{"formula": "beta-gallium sesquioxide", "sg": "C2/m, monoclinic", "case": "As_Ga center, charge +1, spin 1/2, on the Ga site with 4 O at a mean 1.84 Å, about Cs symmetry, nucleus: Ga with 4 O at 1.83 to 1.86 Å, 5.89 Å from the atom with the most spin", "xc": "DD-PBE0 on HSE06 geometries", "remark": "this charge is never the stable one; the isotropic part lacks core polarization", "⁶⁹Ga isotropic hyperfine coupling [MHz]": 21.7, "axial hyperfine coupling constant b of ⁶⁹Ga (with A∥ = a + 2b) [MHz]": 1.25}
{"formula": "reactant-side complex (gas-phase protolysis, Nb(NH2)Cl4 + NH3 → Nb(NH2)2Cl3 + HCl)", "case": "S = 0", "xc": "ωB97X-D3(BJ)", "S_rel (298 K, 1 bar, separated reactants as zero) [J/(mol K)]": -134.2, "Σq_Hirshfeld (atoms of reactant 1) [e]": -0.21}
{"formula": "one-monolayer-thick SnS nanosheet adopting the SnS structure type", "case": "at -4% biaxial strain, in a form that is relaxed from a start with the two planes slid opposite ways, and the metals close together between the chalcogens, on the polar form's lattice", "xc": "r2SCAN+rVV10", "remark": "not checked against measurements", "energy difference ΔE relative to the polar phase [meV per 4-atom cell]": 518.54}
{"formula": "amorphous In-Ga-Zn oxide (In:Ga:Zn = 1:2:1)", "case": "In atom (with a share of the trapped electrons; neighbours O at 2.25, 2.26, 2.29 and 2.61 Å; nearest metal Ga at 2.73 Å; 2.8 Å from the defect) at interstitial H (charge -1; as a hydroxyl; nearest metals Ga at 2.5 Å, Ga at 2.5 Å, Ga at 2.8 Å, In at 2.8 Å and In at 3.0 Å)", "xc": "r²SCAN", "remark": "a learned potential made the glass; it may ionize in a larger cell; metals trap two of the electrons, and in HSE06 such forms are almost never as stable as charge +1; includes a lasting rearrangement of the glass", "n_s(defect) − n_s(no defect) within the same atom's sphere": 0.30}
{"formula": "Rh(EtCp)(chd) adsorbed on Rh(111) precovered with 7.6 O per nm²", "case": "1.57 nm² cell, chd: 1,3-cyclohexadiene", "xc": "RPBE//rev-vdW-DF2", "remark": "the same calculation in rev-vdW-DF2 missed its lab check on clean surfaces; the layer rearranges into a lower form than its reference; includes a transfer of charge that depends on the cell, and is probably overstated; the layer has a lower arrangement that the search missed; the search may have missed a lower arrangement of the layer; it binds differently on the clean surface", "change in E_ads with respect to the pristine surface (positive = less strongly bound) [eV]": -0.57}
{"formula": "Nb diffusion in bulk hcp Ru", "xc": "RPBE", "remark": "the same calculation in r2SCAN missed its lab check", "activation energy for diffusion (including any defect formation energy) [eV]": 4.72}
{"formula": "CoSi", "sg": "P213", "case": "cleavage on the (100) plane, B20 structure, cut between atomic planes 1.28 Å apart, with Co and Si outermost on both sides", "xc": "r²SCAN", "remark": "r2SCAN probably overstates the clean faces' magnetism", "rigid-body separation energy E_sep at a crack opening of 1.05 Å [J/m²]": 2.898, "rigid-body separation energy E_sep at a crack opening of 1.4 Å [J/m²]": 3.513, "rigid-body separation energy E_sep at a crack opening of 1.9 Å [J/m²]": 3.925, "rigid-body separation energy E_sep at a crack opening of 2.6 Å [J/m²]": 4.157, "rigid-body separation energy E_sep at a crack opening of 3.6 Å [J/m²]": 4.277, "ideal work of separation (rigid, fully separated) [J/m²]": 4.327}
{"formula": "excess W atom dissolved in fluorosilicate glass (SiOF) at 7% F", "case": "Fermi level at the middle of the band gap", "xc": "HSE06 on r2SCAN geometries", "remark": "not checked against measurements; the glass is a bond-switching model; no lower charge was tried", "preferred charge state [e]": 1}